First-principles data

compound & space group & method & result \\
\hline
AlRhPt$_2$ & No. 65 & r²SCAN & field gradient Vzz (Rh) 5.06 ×10²¹ V/m²; field gradient's asymmetry (Rh) 0.68; field gradient Vzz (Al) 0.86 ×10²¹ V/m²; field gradient's asymmetry (Al) 0.06; quadrupole coupling size (Al) 3.04 MHz; highest NQR line (Al) 0.912 MHz \\
Cd$_2$MgK$_3$Cl$_9$ & No. 164 & r2SCAN+rVV10 & field gradient Vzz (Mg) 0.042 ×10²¹ V/m²; field gradient's asymmetry (Mg) 0.00; quadrupole coupling size (Mg) 0.202 MHz; highest NQR line (Mg) 0.061 MHz; field gradient Vzz (Cd) -0.145 ×10²¹ V/m²; field gradient's asymmetry (Cd) 0.00 \\
SiSe2 & I-42d & r2SCAN+rVV10 & field gradient Vzz (Si) 0.74 ×10²¹ V/m²; field gradient's asymmetry (Si) 0.00; field gradient Vzz (Se) -33.4 ×10²¹ V/m²; field gradient's asymmetry (Se) 0.63 \\
Ga$_4$Cu$_2$Sr$_3$ & No. 12 & r²SCAN & field gradient Vzz (Cu) 2.07 ×10²¹ V/m²; field gradient's asymmetry (Cu) 0.89; quadrupole coupling size (Cu) 11.0 MHz; highest NQR line (Cu) 6.20 MHz \\
ordered CuGe$_{0.5}$Si$_{0.5}$As$_2$ & No. 82 & r²SCAN & field gradient Vzz (Ge) 0.09 ×10²¹ V/m²; field gradient's asymmetry (Ge) 0.00; quadrupole coupling size (Ge) 0.411 MHz; highest NQR line (Ge) 0.068 MHz; field gradient Vzz (Si) 0.21 ×10²¹ V/m²; field gradient's asymmetry (Si) 0.00 \\
SnIn$_3$Ag$_3$S$_8$ & No. 166 & r²SCAN & field gradient Vzz (Ag) 1.38 ×10²¹ V/m²; field gradient's asymmetry (Ag) 0.17; field gradient Vzz (In) -2.69 ×10²¹ V/m²; field gradient's asymmetry (In) 0.78; quadrupole coupling size (In) 50.2 MHz; highest NQR line (In) 7.94 MHz \\
Cu$_5$Mn & No. 65 & r²SCAN & field gradient Vzz (Mn) -0.49 ×10²¹ V/m²; field gradient's asymmetry (Mn) 0.52; quadrupole coupling size (Mn) 3.88 MHz; highest NQR line (Mn) 1.11 MHz \\
KIBr & C2/m & r2SCAN+rVV10 & field gradient Vzz (K) 0.95 ×10²¹ V/m²; field gradient's asymmetry (K) 0.27; quadrupole coupling size (K) 1.39 MHz; highest NQR line (K) 0.705 MHz; field gradient Vzz (I) 123 ×10²¹ V/m²; field gradient's asymmetry (I) 0.01 \\
Al$_4$RhY & No. 63 & r²SCAN & field gradient Vzz (Y) 5.32 ×10²¹ V/m²; field gradient's asymmetry (Y) 0.04; field gradient Vzz (Rh) 4.51 ×10²¹ V/m²; field gradient's asymmetry (Rh) 0.44 \\
MnTlCsCl$_4$ & No. 11 & r2SCAN+U+rVV10 & field gradient Vzz (Cs) 3.09 ×10²¹ V/m²; field gradient's asymmetry (Cs) 0.92; quadrupole coupling size (Cs) 0.256 MHz; highest NQR line (Cs) 0.050 MHz; field gradient Vzz (Tl) 8.01 ×10²¹ V/m²; field gradient's asymmetry (Tl) 0.63 \\
KAlW$_2$O$_8$ (potassium aluminium tungstate) & No. 164 & r²SCAN & field gradient Vzz (K) -2.61 ×10²¹ V/m²; field gradient's asymmetry (K) 0.00; quadrupole coupling size (K) 3.80 MHz; highest NQR line (K) 1.90 MHz; field gradient Vzz (Al) -0.094 ×10²¹ V/m²; field gradient's asymmetry (Al) 0.00 \\
KC$_3$O$_4$N$_5$ & No. 14 & r²SCAN & field gradient Vzz (K) 1.53 ×10²¹ V/m²; field gradient's asymmetry (K) 0.29; quadrupole coupling size (K) 2.23 MHz; highest NQR line (K) 1.13 MHz \\
Si$_2$N$_3$H (silicon nitride imide) & No. 36 & r²SCAN & field gradient Vzz (Si) -1.37 ×10²¹ V/m²; field gradient's asymmetry (Si) 0.63; field gradient Vzz (H) 3.58 ×10²¹ V/m²; field gradient's asymmetry (H) 0.14; quadrupole coupling size (H) 0.247 MHz; highest NQR line (H) 0.194 MHz \\
LuCrO2 & P2/c & r2SCAN+U & field gradient Vzz (Lu) 20.9 ×10²¹ V/m²; field gradient's asymmetry (Lu) 0.00; quadrupole coupling size (Lu) 1765 MHz; highest NQR line (Lu) 378 MHz; field gradient Vzz (Cr) -10.8 ×10²¹ V/m²; field gradient's asymmetry (Cr) 0.02 \\
ordered CaPtIn$_{0.5}$Ga$_{1.5}$ & No. 8 & r²SCAN & field gradient Vzz (In) 7.73 ×10²¹ V/m²; field gradient's asymmetry (In) 0.66; quadrupole coupling size (In) 144 MHz; highest NQR line (In) 23.2 MHz \\
AuAc$_2$O$_2$ & No. 139 & r²SCAN & field gradient Vzz (Ac) 6.91 ×10²¹ V/m²; field gradient's asymmetry (Ac) 0.00; field gradient Vzz (O) 0.62 ×10²¹ V/m²; field gradient's asymmetry (O) 0.00; quadrupole coupling size (O) 0.381 MHz; highest NQR line (O) 0.114 MHz \\
CuNi$_3$N & No. 221 & r²SCAN & field gradient Vzz (Ni) 5.27 ×10²¹ V/m²; field gradient's asymmetry (Ni) 0.00; quadrupole coupling size (Ni) 20.6 MHz; highest NQR line (Ni) 10.3 MHz; field gradient Vzz (Cu) 0.00 ×10²¹ V/m²; field gradient Vzz (N) 0.00 ×10²¹ V/m² \\
PaMn$_2$Se$_6$ & No. 12 & r2SCAN+rVV10 & field gradient Vzz (Mn) 0.58 ×10²¹ V/m²; field gradient's asymmetry (Mn) 0.61; quadrupole coupling size (Mn) 4.60 MHz; highest NQR line (Mn) 1.30 MHz \\
BaTe$_4$O$_9$ & No. 15 & r²SCAN & field gradient Vzz (Ba) -6.19 ×10²¹ V/m²; field gradient's asymmetry (Ba) 0.51; quadrupole coupling size (Ba) 35.3 MHz; highest NQR line (Ba) 18.4 MHz \\
SnAuYSeS$_2$ & No. 63 & r2SCAN+rVV10 & field gradient Vzz (S) 11.9 ×10²¹ V/m²; field gradient's asymmetry (S) 0.20; quadrupole coupling size (S) 20.0 MHz; highest NQR line (S) 10.1 MHz \\
LiSeH·H$_2$O & No. 12 & r2SCAN+rVV10 & field gradient Vzz (Li) -0.127 ×10²¹ V/m²; field gradient's asymmetry (Li) 0.30; quadrupole coupling size (Li) 0.123 MHz; highest NQR line (Li) 0.063 MHz; field gradient Vzz (O) -11.6 ×10²¹ V/m²; field gradient's asymmetry (O) 0.93 \\
PuSrO$_4$ & No. 12 & r2SCAN+U & field gradient Vzz (Sr) -3.75 ×10²¹ V/m²; field gradient's asymmetry (Sr) 0.49; quadrupole coupling size (Sr) 27.7 MHz; highest NQR line (Sr) 4.52 MHz \\
Cs2GeTe2S & C2/m & r2SCAN+rVV10 & field gradient Vzz (Ge) -7.31 ×10²¹ V/m²; field gradient's asymmetry (Ge) 0.85; quadrupole coupling size (Ge) 34.7 MHz; highest NQR line (Ge) 5.43 MHz; field gradient Vzz (S) -15.3 ×10²¹ V/m²; field gradient's asymmetry (S) 0.46 \\
LiMgPdF6 & P42nm & r²SCAN & field gradient Vzz (Li) -0.101 ×10²¹ V/m²; field gradient's asymmetry (Li) 0.23; quadrupole coupling size (Li) 0.098 MHz; highest NQR line (Li) 0.049 MHz; field gradient Vzz (Mg) -1.26 ×10²¹ V/m²; field gradient's asymmetry (Mg) 0.70 \\
Co$_2$Ba$_4$Se$_4$I$_5$ & No. 87 & r2SCAN+rVV10 & field gradient Vzz (Ba) -4.28 ×10²¹ V/m²; field gradient's asymmetry (Ba) 0.80; quadrupole coupling size (Ba) 24.4 MHz; highest NQR line (Ba) 13.5 MHz; field gradient Vzz (Co) 9.96 ×10²¹ V/m²; field gradient's asymmetry (Co) 0.00 \\
Ti$_2$PSe & No. 160 & r²SCAN & field gradient Vzz (P) 0.53 ×10²¹ V/m²; field gradient's asymmetry (P) 0.00; field gradient Vzz (Se) 4.42 ×10²¹ V/m²; field gradient's asymmetry (Se) 0.00 \\
perovskite rubidium cobalt fluoride & - & r2SCAN+U & field gradient Vzz (Rb) 0.21 ×10²¹ V/m²; field gradient's asymmetry (Rb) 0.00; quadrupole coupling size (Rb) 0.674 MHz; highest NQR line (Rb) 0.337 MHz; field gradient Vzz (Co) 9.28 ×10²¹ V/m²; field gradient's asymmetry (Co) 0.00 \\
In$_2$CuAgS$_4$ & No. 121 & r²SCAN & field gradient Vzz (In) 1.83 ×10²¹ V/m²; field gradient's asymmetry (In) 0.00; quadrupole coupling size (In) 34.1 MHz; highest NQR line (In) 5.68 MHz; field gradient Vzz (S) -7.35 ×10²¹ V/m²; field gradient's asymmetry (S) 0.72 \\
IrY$_4$SeS$_2$ & No. 10 & r²SCAN & field gradient Vzz (Se) 3.22 ×10²¹ V/m²; field gradient's asymmetry (Se) 0.78 \\
orthorhombic silicon disulfide & - & r2SCAN+rVV10 & field gradient Vzz (Si) -0.50 ×10²¹ V/m²; field gradient's asymmetry (Si) 0.51; field gradient Vzz (S) -12.6 ×10²¹ V/m²; field gradient's asymmetry (S) 0.63; quadrupole coupling size (S) 21.1 MHz; highest NQR line (S) 11.2 MHz \\
Cu$_3$IrY$_2$Ge$_4$ & No. 115 & r²SCAN & field gradient Vzz (Y) -1.19 ×10²¹ V/m²; field gradient's asymmetry (Y) 0.01 \\
ordered Ba$_{0.5}$Sr$_{0.5}$In$_{0.5}$Ga$_{0.5}$ & No. 38 & r²SCAN & field gradient Vzz (Ga) 6.41 ×10²¹ V/m²; field gradient's asymmetry (Ga) 0.25; quadrupole coupling size (Ga) 26.5 MHz; highest NQR line (Ga) 13.4 MHz \\